Simulation summary

[r²SCAN] ordered Ta0.25Nb0.75N (space group No. 25): density of states within about 0.4 eV of the Fermi level = 0.496 states/eV per atom
[PBEsol] NbMo7N8 (space group No. 156), -3% strain along the [0001] axis, no transverse cell relaxation: density of states within about 0.4 eV of the Fermi level = 0.409 states/eV per atom, energy relative to the unstrained cell = 23.35 meV/atom, uniaxial stress, positive in tension = -25.82 GPa
[rev-vdW-DF2] In2Al4N5Sb (space group No. 156), under 3 GPa pressure: density of states within about 0.4 eV of the Fermi level = 0.113 states/eV per atom
[r²SCAN] La2MgIn9 (space group P-3m1), +3% biaxial strain in the (0001) plane, other dimensions held: density of states within about 0.4 eV of the Fermi level = 0.511 states/eV per atom, energy relative to the unstrained cell = 17.57 meV/atom, mean in-plane stress, positive in tension = 3.202 GPa
[PBE] Ti3C2Si (space group No. 194), uniaxial strain ∥ [1-100]: +1%: density of states within about 0.4 eV of the Fermi level = 0.313 states/eV per atom
[LDA] ordered VW0.5Mo0.5S4 (space group No. 187): density of states within about 0.4 eV of the Fermi level = 0.406 states/eV per atom, largest spin moment on one atom = 0.005 μB
[PBEsol] PbRu3O8 (space group No. 12), uniaxial strain ∥ [001]: -1%: density of states within about 0.4 eV of the Fermi level = 0.593 states/eV per atom, energy relative to the unstrained cell = 0.362 meV/atom, uniaxial stress, positive in tension = -0.954 GPa
[LDA] Ti2C (space group Fd-3m), -3% biaxial strain in the (001) plane, other dimensions held: density of states within about 0.4 eV of the Fermi level = 0.554 states/eV per atom
[optB88-vdW] ordered Mg7Al0.5Ga0.5 (space group No. 187): density of states within about 0.4 eV of the Fermi level = 0.395 states/eV per atom
[WC] Ru5Co (space group No. 164), (0001)-plane biaxial strain: +3%: density of states within about 0.4 eV of the Fermi level = 1.018 states/eV per atom, spin polarisation near the Fermi level = -7.24 %, largest spin moment on one atom = 1.262 μB
[PBE] ordered FeGe1.5Si0.5 (space group No. 42), under +3% shear between [001] and [010]: density of states within about 0.4 eV of the Fermi level = 0.420 states/eV per atom, largest spin moment on one atom = 1.321 μB
[SCAN] MnFePtNi (space group No. 47), under +4.5% shear between [100] and [010]: density of states within about 0.4 eV of the Fermi level = 0.617 states/eV per atom, largest spin moment on one atom = 3.652 μB
[r²SCAN] CeC3O6H3 (space group No. 160), (0001)-plane biaxial strain: -1%: density of states within about 0.4 eV of the Fermi level = 0.222 states/eV per atom, spin polarisation near the Fermi level = 99.99 %, largest spin moment on one atom = 0.962 μB
[PBEsol] ullmannite NiSbS, (001)-plane biaxial strain: +2.4%: density of states within about 0.4 eV of the Fermi level = 0.458 states/eV per atom, energy relative to the unstrained cell = 12.75 meV/atom, mean in-plane stress, positive in tension = 5.072 GPa
[GFN1-xTB (tight binding)] ordered TiPtS0.5Se3.5 (space group No. 156) (remark: doubtful: it relaxed to a cell whose proportions differ from the given one's by over 8%): density of states within about 0.4 eV of the Fermi level = 0.887 states/eV per atom
[PBEsol] Ta5P6 (space group P63/mcm), +2.25% biaxial strain in the (10-10) plane: density of states within about 0.4 eV of the Fermi level = 0.430 states/eV per atom, energy relative to the unstrained cell = 12.84 meV/atom, mean in-plane stress, positive in tension = 5.510 GPa